Simulation summary

Formula  System  Functional  Remark  Result
a-SiO2/a-InGaZnO4 stack  O atom (bonded to 3 Si at 1.74 to 1.77 Å; 4.5 Å from the defect's centre; 5.7 Å into the amorphous SiO2 from the interface) at an O vacancy (charge +2; 3.2 Å into the amorphous SiO2 from the interface) in a stack  hybrid DFT (HSE06)  one small model of the interface; includes a wider rearrangement of the stack; atoms move off their sites  O IAO charge (ground state) -0.85 e
gaseous Si(NCO)  name: (isocyanato)silicon  binary-encounter-Bethe (BEB) theory on G0W0 levels//ωB97X-D3(BJ)  not checked against measurements  incident electron energy at maximum ionization cross section 72 eV
bare tetragonal SrTiO3(001), SrO-ended  ordered monolayer of the amine C18H39N (R-NH2 → RNH2*, R = octadecyl), coverage 3.3 molecules nm⁻², 1 per surface cell  rev-vdW-DF2  this kind of calculation missed its lab check; such changes were mostly too negative  change in work function after coating, taken as the vacuum-level step with band bending neglected 0.18 eV
(Ba, Nb)-codoped t-Hf0.5Zr0.5O2 (P42/nmc) with dopants on 6.25% and 12.5% of cation sites, respectively  0 GPa, Hf13Zr13Nb4Ba2O64 quasirandom supercell, single configuration  HSE06 on r2SCAN+rVV10 geometries  the same calculation in r2SCAN+rVV10 missed its lab check; the tetragonal cell is distorted, and is tetragonal only on average  relative energy (polar Pca2_1 phase = 0) -15.4 meV per formula unit
interstitial F in amorphous In-Zn-O with an In/Zn atomic ratio of 2/1  mean over 4 sites with 2 In around the defect's anion  hybrid DFT (HSE06)  a learned potential made the glass; not checked against measurements; a lower hop is often missed; one hop doesn't show how mobile it is  minimum hopping barrier Eb of F in charge state -1 0.94 eV
gas-phase reaction Sc(Me-amd)3 → Sc(Me-amd)2 + Me-amd  Me-amd: N,N'-dimethylacetamidinate  a collision-limit estimate on PBE0-D3(BJ) with Lindemann falloff  not checked against measurements  log10(k_max / s⁻¹) at 300 °C in 100 Pa N2, with k_max an upper bound on the rate constant -19.5
SiI2CH3 adsorbed on Si-terminated Mo5Si3(110)  -  RPBE//rev-vdW-DF2  the same calculation in rev-vdW-DF2 missed its lab check; some starts fell apart, so it may be short-lived  E_form using CH4, SiH4, HI and H2 gases as references -1.10 eV
additional Br atom in a-TiSi  in one cell, at the highest saddle of the easiest endless path, with nearby atoms Ti 2.40, Ti 2.42, Ti 2.47, Ti 2.68, Ti 3.00 Å away  DFT (r2SCAN)  a learned potential made the glass; no mode is imaginary here, as the unstable one also moves the host  Br vib. freq. (lowest of 3, fixed host) 42 cm⁻¹; partial-Hessian vibrational frequency (only the Br atom displaced, middle of three modes) 173 cm⁻¹; highest of the three normal-mode frequencies of bromine in a rigid host 257 cm⁻¹